formula, space group, system, method, remark, highest Γ-point phonon frequency [cm-1]
cubic CaAu2In, Fm-3m, -, r2SCAN, without LO-TO splitting, 197
orthorhombic In5NP3As, Imm2, -1% [100] uniaxial strain, GFN1-xTB (tight binding), without LO-TO splitting, 389
monoclinic Mn5S4Se, Cm, keeping the Cd5S4Se lattice, SevenNet-0 (machine-learned potential), without LO-TO splitting, 240
MnCo2Al, Fm-3m, -0.8% biaxial strain in the (001) plane, HSE12s, doubtful; without LO-TO splitting, 275
hexagonal Nb3N, P-6m2, keeping the Re3N lattice, PBEsol, without LO-TO splitting, 728
rhombohedral Be3Zn2S5, R3m, -, r2SCAN, without LO-TO splitting, 636
orthorhombic HfNbC2, Pmmn, -, PBEsol, without LO-TO splitting, 650
orthorhombic CuAg, Pmmn, -, r2SCAN+SOC, without LO-TO splitting, 200